First-principles data

compound, symmetry, case, method, calculated smallest direct gap [eV]
Ga4SiO8, C2/m, "+4.5% biaxial strain in the (001) plane, other dimensions held", hybrid DFT (HSE06), 3.744
trigonal CaMg5P4, "P-3m1, No. 164", -, DFT (r2SCAN), 2.629